Calculated properties

NbNO (I41md), (110) surface, 7.0 Å film by PBE => ionisation energy 6.3 eV